Simulation summary

* orthorhombic Cs₄RbBiNbO₃ (space group Cmc2₁): r²SCAN+rVV10 density 4.12 g/cm^3, energy relative to the most stable decomposition products 91 meV atom⁻¹, cohesive energy (E_coh) 3.75 eV atom⁻¹, Fermi-level density of states 0.14 per eV per atom
* rhombohedral Rh₁₅Pt₉Sn₄ (space group R3̄m): r2SCAN meta-GGA density 14.90 g/cm^3, cohesive energy (E_coh) 5.38 eV atom⁻¹, Fermi-level density of states 1.105 per eV per atom
* cubic NdCu₃Ni₄O₁₂ (space group Im3̄): r2SCAN meta-GGA density 6.79 g/cm^3, energy relative to the most stable decomposition products -23 meV atom⁻¹, Fermi-level density of states 0.17 per eV per atom
* monoclinic LaWN₃ (space group C2/c): DFT-LDA density 7.69 g/cm^3, energy relative to the most stable decomposition products 136 meV atom⁻¹
* orthorhombic ZrIrAs (space group Pnma): r2SCAN meta-GGA density 11.94 g/cm^3, energy relative to the most stable decomposition products 76 meV atom⁻¹, cohesive energy (E_coh) 6.20 eV atom⁻¹, Fermi-level density of states 0.13 per eV per atom
* tetragonal NaSrPd₄Si₄ (space group P4/mmm): r2SCAN meta-GGA density 6.07 g/cm^3, energy relative to the most stable decomposition products 23 meV atom⁻¹, cohesive energy (E_coh) 4.42 eV atom⁻¹, Fermi-level density of states 0.41 per eV per atom
* monoclinic Pd₄B (space group Pm): r2SCAN meta-GGA density 10.88 g/cm^3, energy relative to the most stable decomposition products 30 meV atom⁻¹, cohesive energy (E_coh) 4.73 eV atom⁻¹, Fermi-level density of states 0.37 per eV per atom
* orthorhombic GeSi₂Te₄SeS (space group I2₁2₁2₁): r²SCAN+rVV10 density 4.60 g/cm^3, energy relative to the most stable decomposition products 39 meV atom⁻¹, cohesive energy (E_coh) 3.47 eV atom⁻¹
* orthorhombic Ta₇WSi₁₆ (space group P222): r2SCAN meta-GGA density 9.09 g/cm^3, energy relative to the most stable decomposition products 49 meV atom⁻¹, Fermi-level density of states 0.23 per eV per atom
* monoclinic Y₃MgONSe₃ (space group P2₁/m): r²SCAN+rVV10 density 5.09 g/cm^3, energy relative to the most stable decomposition products 57 meV atom⁻¹, cohesive energy (E_coh) 5.70 eV atom⁻¹
* orthorhombic MnCoGe (space group Pnma): r2SCAN meta-GGA density 7.96 g/cm^3, energy relative to the most stable decomposition products 21 meV atom⁻¹, cohesive energy (E_coh) 4.17 eV atom⁻¹
* SiBrCl (space group Cmcm): r²SCAN+rVV10 density 2.41 g/cm^3, energy relative to the most stable decomposition products 81 meV atom⁻¹, cohesive energy (E_coh) 3.45 eV atom⁻¹
* rhombohedral HgAsO₃I (space group R3̄): r²SCAN+rVV10 density 5.62 g/cm^3, energy relative to the most stable decomposition products 49 meV atom⁻¹, cohesive energy (E_coh) 3.21 eV atom⁻¹
* monoclinic Ca₇PtGa₁₆Se₁₆S₁₆ (space group P2): r²SCANh density 4.20 g/cm^3, energy relative to the most stable decomposition products 46 meV atom⁻¹
* monoclinic CsHf₁₁Bi₃ (space group C2/m): r²SCAN+rVV10 density 11.53 g/cm^3, energy relative to the most stable decomposition products 5 meV atom⁻¹, cohesive energy (E_coh) 5.64 eV atom⁻¹, Fermi-level density of states 0.52 per eV per atom
* CaSO3 (space group P63): r2SCAN meta-GGA density 2.95 g/cm^3, energy relative to the most stable decomposition products 58 meV atom⁻¹, cohesive energy (E_coh) 5.05 eV atom⁻¹
* trigonal KSc₆Te₆Se₃ (space group P3̄1m): r²SCAN+rVV10 density 4.48 g/cm^3, energy relative to the most stable decomposition products 62 meV atom⁻¹, cohesive energy (E_coh) 4.65 eV atom⁻¹, Fermi-level density of states 0.28 per eV per atom
* delafossite-type CuNbN₂: r2SCAN meta-GGA density 6.18 g/cm^3, energy relative to the most stable decomposition products 135 meV atom⁻¹, cohesive energy (E_coh) 5.55 eV atom⁻¹
* V3Mn4Al (space group Pmmm): r2SCAN meta-GGA density 6.12 g/cm^3, energy relative to the most stable decomposition products 3 meV atom⁻¹, cohesive energy (E_coh) 4.10 eV atom⁻¹, Fermi-level density of states 0.35 per eV per atom
* tetragonal Ni₃Ru₃Al₄Te₂ (space group P4̄m2): HSE06 hybrid DFT density 7.13 g/cm^3, energy relative to the most stable decomposition products 159 meV atom⁻¹
* tetragonal Ti₂TaRe₂Ag₂ (space group I4/mmm): r2SCAN meta-GGA density 12.77 g/cm^3, cohesive energy (E_coh) 5.75 eV atom⁻¹, Fermi-level density of states 0.308 per eV per atom
* LaGa5Sn (space group P4/nmm): r2SCAN meta-GGA density 6.55 g/cm^3, cohesive energy (E_coh) 3.41 eV atom⁻¹, Fermi-level density of states 0.269 per eV per atom
* rhombohedral ScHf₃C₄ (space group R3̄m): r2SCAN meta-GGA density 10.38 g/cm^3, energy relative to the most stable decomposition products 54 meV atom⁻¹, cohesive energy (E_coh) 7.61 eV atom⁻¹, Fermi-level density of states 0.28 per eV per atom
* trigonal Ac₂O₃ (space group P3̄m1): r²SCAN+rVV10 density 9.19 g/cm^3, cohesive energy (E_coh) 6.88 eV atom⁻¹ [measured: density = 9.19 g/cm³ (hexagonal La2O3 type, X-ray diffraction)]